Simulation summary

## MnCuPt<sub>6</sub> (space group I4/mmm, no. 139)
SevenNet-l3i5 (machine-learned potential) results
atomic volume: 15.0 Å3/atom

## CrMoAs<sub>2</sub> (space group Pmc2<sub>1</sub>, no. 26), P = 4 GPa
HSE06 results
atomic volume: 14.4 Å3/atom

## Rb2PdPtO4 (space group Amm2), +1.2% biaxial strain in the (100) plane
r2SCAN results
atomic volume: 22.0 Å3/atom

## Pb<sub>3</sub>MgSnSe<sub>5</sub> (space group R-3m, no. 166), R-3m atomic arrangement with 0% mixed pairs
PBEsol results
atomic volume: 26.4 Å3/atom